Calculated properties

[DFT (PBE)] hexagonal ScRh6AsP3 [P-6, hexagonal]: E_f = -0.81 eV/atom
[revTPSS] In5Ga3 [Pmmm] (remark: doubtful: it includes the strain energy of another functional's geometry): E_f = 0.02 eV/atom
[DFT (PBE)] CGeSi10 [Cm]: E_f = 0.15 eV/atom
[DFT-LDA] tetragonal ordered PbS0.5Se0.5 [P4/mmm, tetragonal]: E_f = -0.55 eV/atom
[DFT (PBE)] orthorhombic Tm2LaCo4Si4 [Immm, orthorhombic]: E_f = -0.69 eV/atom
[PBE+U] monoclinic CaCrTaO5 [C2/c, monoclinic]: E_f = -2.98 eV/atom
[PET-OMat-S (machine-learned potential)] YSc2InN4 [P1]: E_f = -1.32 eV/atom
[PET-OMat-S (machine-learned potential)] hexagonal ordered Ge0.5Si0.5C [P-6m2, hexagonal], P-6m2 configuration, 50% heteroatomic pairs (remark: doubtful: it includes the strain energy of another functional's geometry): E_f = 0.53 eV/atom
[PET-OMAD-S (machine-learned potential)] rhombohedral ordered RuGe0.25Si0.75 [R3, rhombohedral]: E_f = -0.61 eV/atom
[DFT (r2SCAN)] trigonal ordered TiS0.75Se0.25Te [P3m1, trigonal] (remark: doubtful: it includes the strain energy of another functional's geometry): E_f = -1.15 eV/atom
[DFT (PBE)] tetragonal Sr2ZrRuO6 [I4/m, tetragonal]: E_f = -2.57 eV/atom
[DFT (PBEsol)] trigonal Lu2ScGa9 [P-3m1, trigonal] (remark: doubtful: it includes the strain energy of another functional's geometry): E_f = -0.53 eV/atom
[vdW-DF-cx] tetragonal RbCuTaN2 [P-4m2, tetragonal]: E_f = -0.51 eV/atom
[PET-MAD-S 1.6 (machine-learned potential)] hexagonal SbVAs2F2 [P-6m2, hexagonal] (remark: doubtful: it includes the strain energy of another functional's geometry): E_f = -0.73 eV/atom
[DFT (PBE)] In4NP2As [R3m]: E_f = -0.06 eV/atom
[DFT (r2SCAN)] hexagonal WPI [P-6m2, hexagonal] (remark: doubtful: it includes the strain energy of another functional's geometry): E_f = 0.40 eV/atom
[DFT-LDA] hexagonal CaHfPd10 [P6/mmm, hexagonal] (remark: doubtful: it includes the strain energy of another functional's geometry): E_f = -0.28 eV/atom
[DFT (PBEsol)] anti-Ruddlesden-Popper Ba4Sb2O [I4/mmm, tetragonal] (remark: doubtful: it includes the strain energy of another functional's geometry): E_f = -1.52 eV/atom
[DFT-LDA] Sc2GeSb2Te7 [P-3m1]: E_f = -0.54 eV/atom
[DFT (PBEsol)] trigonal SbVS4 [P3m1, trigonal] (remark: doubtful: it includes the strain energy of another functional's geometry): E_f = -0.42 eV/atom
[DFT (PBEsol)] rhombohedral YSc2Al2N5 [R3m, rhombohedral]: E_f = -1.62 eV/atom
[DFT (PBE)] orthorhombic Y2ScAsN4 [Pmm2, orthorhombic]: E_f = -0.99 eV/atom
[SevenNet-l3i5 (machine-learned potential)] trigonal Cr3RuCN3 [P3m1, trigonal]: E_f = -0.22 eV/atom
[PW91] triclinic Zn4HfGeSi2N8 [P1, triclinic] (remark: doubtful: it includes the strain energy of another functional's geometry): E_f = -0.66 eV/atom